At the r²SCAN+U level, NiIn2GeO6 (space group R3) (at 300 K) shows a lattice contribution to the thermal conductivity along a within one grain of size 100 nm of 5.9 W/m-K, a single-grain lattice thermal conductivity κl (b axis, 100 nm grain) of 5.9 W/m-K and a κL along c in a single 100 nm grain of 5.2 W/m-K.